DFT-PBEsol run on (100)-oriented SrMgAg surface [P4/nmm], slab thickness = 9.1 Å finished: surface energy γ = 0.66 J/m^2